Computed values

Formula  Case  Method  Remark  ²H NMR quadrupolar coupling parameter C_Q [MHz]  Asymmetry η$_{Q}$ of the quadrupole coupling tensor
glassy InGaZnO$_{4}$  H atom (neighbours In at 1.86 Å (which has 5 O), In at 1.88 Å (4 O); nearest O at 2.63 and 2.63 Å) at an O vacancy holding one H (charge +1; as H on metal; the missing O was bonded to 2 In and 1 Zn; nearest metals In at 2.1 Å, In at 2.1 Å, Zn at 2.3 Å, Ga at 2.9 Å and Zn at 3.1 Å)  DFT-r2SCAN  such values missed their lab check, which had only other elements; a learned potential made the glass; the structure isn't a minimum in HSE06  0.069  0.14